Computed values

Task: estimate the diffusion Monte Carlo on cohesion (with LDA's fixed nodes, against r2SCAN) result for NiAs-type BaO.
Answer: correction by diffusion Monte Carlo to the cohesive energy -0.08 eV per atom

Task: estimate the diffusion Monte Carlo on cohesion (with LDA's fixed nodes, against r2SCAN+rVV10) result for orthorhombic TeF6.
Answer: correction by diffusion Monte Carlo to the cohesive energy -0.37 eV per atom

Q: What does diffusion Monte Carlo on cohesion (with LDA's fixed nodes, against r2SCAN) give for Cs6BaCl8 (#225)?
A: The correction by diffusion Monte Carlo to the cohesive energy is 0.04 eV per atom.

Task: estimate the diffusion Monte Carlo on cohesion (with LDA's fixed nodes, against r2SCAN) result for brizziite (NaSbO3).
Answer: correction by diffusion Monte Carlo to the cohesive energy 0.08 eV per atom

Task: estimate the diffusion Monte Carlo on cohesion (with LDA's fixed nodes, against r2SCAN+rVV10) result for BaMgO2 (#152).
Answer: correction by diffusion Monte Carlo to the cohesive energy -0.29 eV per atom

Q: What does diffusion Monte Carlo on cohesion (with LDA's fixed nodes, against r2SCAN+rVV10) give for Mg3Be4P4S (#166)?
A: The correction by diffusion Monte Carlo to the cohesive energy is -0.31 eV per atom.

Q: What does diffusion Monte Carlo on cohesion (with LDA's fixed nodes, against r2SCAN) give for CaY2O4 (#227)?
A: The correction by diffusion Monte Carlo to the cohesive energy is 0.01 eV per atom.

Task: estimate the diffusion Monte Carlo on cohesion (with LDA's fixed nodes, against r2SCAN) result for Sb2B3N3Te3 (#150).
Answer: correction by diffusion Monte Carlo to the cohesive energy 0.00 eV per atom

Q: What does diffusion Monte Carlo on cohesion (with LDA's fixed nodes, against r2SCAN) give for B8 BeSe?
A: The correction by diffusion Monte Carlo to the cohesive energy is -0.18 eV per atom.

Q: What does diffusion Monte Carlo on cohesion (with LDA's fixed nodes, against r2SCAN+rVV10) give for Mg3TeO6 (R3)?
A: The correction by diffusion Monte Carlo to the cohesive energy is -0.30 eV per atom.

Task: estimate the diffusion Monte Carlo on cohesion (with LDA's fixed nodes, against r2SCAN) result for BaP3 (#12).
Answer: correction by diffusion Monte Carlo to the cohesive energy -0.13 eV per atom

Q: What does diffusion Monte Carlo on cohesion (with LDA's fixed nodes, against r2SCAN) give for KPF6 (#148)?
A: The correction by diffusion Monte Carlo to the cohesive energy is 0.05 eV per atom.